{"compound": "C interstitial near the interface of SiO₂ on both c-plane faces of 4H-SiC (model no. 3)", "system": "1.9 Å into the 4H-SiC from interface 1, the Si face, (0001), of 4H-SiC against SiO2, bonded to 1 C + 2 Si at charge +2, bonded to 4 Si at charge -2", "method": "HISS", "remark": "one site in one model; its depth differs with its charge; the same calculation in HSE06 missed its lab check", "transition level above valence band of 4H-SiC (+2/+1) [eV]": 0.77}
{"compound": "interstitial O defect in the near-interface region of an Al₂O₃/4H-SiC(0001) stack", "system": "0.4 Å into the amorphous Al2O3 from interface 2, the C face, (000-1), of 4H-SiC against Al2O3, bonded to 1 C + 2 Si at charge +2, bonded to 1 Al + 1 C at charge -2", "method": "HSE06", "remark": "one site in one model; a metastable level; its depth differs with its charge; this method missed its lab check", "transition level above valence band of 4H-SiC (+2/+1) [eV]": 0.84, "transition level below conduction band of 4H-SiC (+2/+1) [eV]": 2.29, "transition level above valence band of amorphous Al2O3 (+2/+1) [eV]": 3.25, "transition level below conduction band of amorphous Al2O3 (+2/+1) [eV]": 2.19}